DFT results

[r2SCAN+D3(BJ)-ATM] NaPt3B (P6/mmm, hexagonal): density of states within about 0.4 eV of the Fermi level = 0.269 states/eV per atom
[WC] Ti2NbVO8 (C222, orthorhombic): density of states within about 0.4 eV of the Fermi level = 0.372 states/eV per atom, spin polarisation near the Fermi level = 78.63 %, largest spin moment on one atom = 1.531 μB, energy of mixing from TiVO4 and TiNbO4 in the P21 structure = -34.77 meV/atom
[GFN1-xTB (tight binding)] WNbS2Se2 (P3m1), P substituting for S (next to 3 W), 1 in 8: density of states within about 0.4 eV of the Fermi level = 0.612 states/eV per atom
[r2SCAN+rVV10] zirconium diphosphide (Pnma, orthorhombic): density of states within about 0.4 eV of the Fermi level = 0.153 states/eV per atom